First-principles data

orthorhombic V12FeAl3 [#47] was studied in DFT-r2SCAN, where its ρλ along the worst axis equals 18.1 ×10⁻¹⁶ Ω m² and its spin polarization of the current equals -16 %.

Within DFT-r2SCAN, monoclinic RbSi3BO8 [#5] is found to have a B quadrupolar coupling constant C_Q (absolute value) of 0.108 MHz and a highest nuclear quadrupole resonance frequency of boron of 0.060 MHz.

Within DFT-r2SCAN, BaPd4Sn12 [Im-3] is found to have a computed E_g (with SOC) of 0.00 eV.

CaAg10Ga2 [Fmmm] was studied in DFT-r2SCAN, where its ρλ along the worst axis equals 17.0 ×10⁻¹⁶ Ω m².

cubic NaCaRhH6 [#216] was studied in DFT-r2SCAN, where its r2SCAN band gap before spin-orbit correction equals 3.49 eV.

orthorhombic Sc6Mg5Sb [#65] was studied in DFT-r2SCAN, where its nearest-neighbour Sc–Mg distance equals 3.02 Å and its nearest-neighbour Sc–Sb distance equals 3.08 Å.

Within DFT-r2SCAN, orthorhombic LiCrSnS4 [#74] is found to have a Cr 3d orbital occupancy per atom of 4.6, a centre of gravity of the occupied Cr 3d states with respect to the top of the valence band of -1.66 eV, a Sn 5s orbital occupancy per atom of 1.2, a centre of gravity of the occupied Sn 5s states with respect to the top of the valence band of -7.60 eV, a Sn 5p orbital occupancy per atom of 1.9 and a S 3p orbital occupancy per atom of 4.7.

orthorhombic Nb3CuN [#63] was studied in DFT-r2SCAN, where its niobium 4d density of states at the Fermi energy per eV per niobium atom equals 0.90, its copper 3d density of states at the Fermi energy per eV per copper atom equals 0.23 and its nitrogen 2p density of states at the Fermi energy per eV per nitrogen atom equals 0.046.

monoclinic C2H12Cl6N6Sn [#15] was studied in DFT-HSE06, where its computed direct band gap equals 4.18 eV, its computed E_g (with SOC) equals 4.13 eV and its computed E_g^dir (with SOC) equals 4.18 eV.

Co-åkermanite (Ca2CoSi2O7) was studied in r2SCAN+U, where its dE_g/dP equals 0.2 meV/GPa, its computed band-gap deformation potential dE_g/d ln V equals -0.02 eV, its computed hydrostatic deformation potential of the lowest direct gap (dE/d ln V) equals 0.06 eV, its d ln M/d ln V equals 0.02 and its inverse volume compressibility equals 96.7 GPa.

Within r2SCAN+rVV10, monoclinic PtV2S6 [#12] is found to have a Pt 5d orbital occupancy per atom of 8.5, a mean energy of the filled platinum 5d states measured from the Fermi level of -3.84 eV, a V 3d orbital occupancy per atom of 3.8, a mean energy of the filled vanadium 3d states measured from the Fermi level of -2.92 eV, a S 3p orbital occupancy per atom of 4.3 and a mean energy of the filled sulfur 3p states measured from the Fermi level of -3.64 eV.

Within DFT-HSE06, monoclinic K3GaSe3 [#14] is found to have a computed direct band gap of 3.36 eV and a computed E_g (with SOC) of 3.23 eV.